| Formula | Symmetry | System | Functional | Result |
|---|---|---|---|---|
| NbS4 (010) | C2/c | S termination above 2 S | r2SCAN+rVV10 | S surface-atom displacement along the outward normal, referenced to the slab center 0.02 Å |
| D019 Co3Pt (0001) | - | Co3Pt termination above Co3Pt | r²SCAN | Co surface-atom displacement along the outward normal, referenced to the slab center -0.07 Å; Pt surface-atom displacement along the outward normal, referenced to the slab center 0.06 Å |
| Ge3O12Sb4 (100) | I-43d | a half layer of Ge termination above 2 O | r²SCAN | Ge surface-atom displacement along the outward normal, referenced to the slab center -0.74 Å |
| BaNd2NiO5 | Immm | (011) surface, ending in half a plane of Ba over O | r2SCAN+U | Ba surface-atom displacement along the outward normal, referenced to the slab center -0.34 Å |
| Ag2HgSe2SnTe2 (100) | C2 | a half layer of Ag termination above Te | r2SCAN+rVV10 | Ag surface-atom displacement along the outward normal, referenced to the slab center -1.32 Å |
| Cr2NiSe4 (40-1) | C2/m | a half layer of Ni termination above Se | r²SCAN | Ni surface-atom displacement along the outward normal, referenced to the slab center -0.38 Å |
| TiO(SO4)·H2O (001) | P212121 | O termination above OH | r²SCAN | O surface-atom displacement along the outward normal, referenced to the slab center 0.20 Å |
| Pt2Si3 (0001) | P63/mmc | Si termination above Pt | r²SCAN | Si surface-atom displacement along the outward normal, referenced to the slab center -0.22 Å |
| goethite (FeHO2) | Pnma | (001) surface plane, H termination above a half layer of O, a half layer of O and Fe | r2SCAN+U | H surface-atom displacement along the outward normal, referenced to the slab center -0.02 Å |
| B4NiSc (100) | Pbam | B termination above ScNiB2 | r²SCAN | B surface-atom displacement along the outward normal, referenced to the slab center -0.28 Å |
| TiPdSi | Pnma | (210) surface, ending in Si over Ti | r²SCAN | Si surface-atom displacement along the outward normal, referenced to the slab center 0.01 Å |
| ureyite (CrNaO6Si2) | - | (100) surface plane, a half layer of NaCr termination above O | r2SCAN+U | Na surface-atom displacement along the outward normal, referenced to the slab center -0.01 Å; Cr surface-atom displacement along the outward normal, referenced to the slab center -1.05 Å |
| SZr (111) | P4/nmm | S termination above Zr | r²SCAN | S surface-atom displacement along the outward normal, referenced to the slab center 0.10 Å |
| Ge2Ir3La (10-10) | P6/mmm | a half layer of Ir termination above Ge | r²SCAN | Ir surface-atom displacement along the outward normal, referenced to the slab center -0.40 Å |
| O12PRbS2Sb2 (011) | P-1 | Rb termination above O | r²SCAN | Rb surface-atom displacement along the outward normal, referenced to the slab center -0.41 Å |
| BaLaBS4 | P21/m | (10-1) surface, ending in La over 2 S | r²SCAN | La surface-atom displacement along the outward normal, referenced to the slab center -0.30 Å |
| Ca2PtZn6 | P-3m1 | (10-11) surface, ending in Ca over Zn | r²SCAN | Ca surface-atom displacement along the outward normal, referenced to the slab center -0.09 Å |
| AlCaO5Ta (001) | C2/c | a half layer of CaAlO termination above O | r²SCAN | Al surface-atom displacement along the outward normal, referenced to the slab center -0.97 Å; O surface-atom displacement along the outward normal, referenced to the slab center -0.20 Å; Ca surface-atom displacement along the outward normal, referenced to the slab center -0.64 Å |
| Gd3NbO7 | P-1 | (102) surface, ending in O over O and O | r²SCAN | O surface-atom displacement along the outward normal, referenced to the slab center -0.07 Å |
| C2Cr3Mo2 (001) | C2/m | a half layer of Cr termination above Mo | r²SCAN | Cr surface-atom displacement along the outward normal, referenced to the slab center 0.03 Å |
| O4SiZn2-II (101) | - | a half layer of Zn termination above Zn and O | r²SCAN | Zn surface-atom displacement along the outward normal, referenced to the slab center -1.13 Å |
| wurtzite-stannite Cu2CdGeS4 | Pmn21 | (110) surface, ending in CdS over CuS | r²SCAN | Cd surface-atom displacement along the outward normal, referenced to the slab center -0.56 Å; S surface-atom displacement along the outward normal, referenced to the slab center 0.06 Å |
| GdNiZn (10-10) | P-62m | Gd termination above Ni | r²SCAN | Gd surface-atom displacement along the outward normal, referenced to the slab center -0.17 Å |
| RbF·H2O (100) | Pnma | O termination above 2 H | r²SCAN | O surface-atom displacement along the outward normal, referenced to the slab center -0.37 Å |